Simulation summary

HSE06 hybrid DFT gives the tellurium–vacancy complex (Te_{As}–Vac_{As}) in zinc-blende aluminium arsenide [F-43m] (lowest-energy configuration for each charge state) (remark: not checked against measurements) a change in formation energy at a hydrostatic volume change of -1.5% (charge 0) of -103 meV, a change in formation energy at a hydrostatic volume change of +1.5% (charge 0) of 86 meV, a change in formation energy at -2% biaxial strain in the (001) plane in the most favourable orientation (charge 0) of -523 meV, a change in formation energy at +2% biaxial strain in the (001) plane in the most favourable orientation (charge 0) of -49 meV, a change in formation energy at -1% strain under uniaxial stress along [110] in the most favourable orientation (charge 0) of -133 meV and a change in formation energy at +1% strain under uniaxial stress along [110] in the most favourable orientation (charge 0) of -29 meV.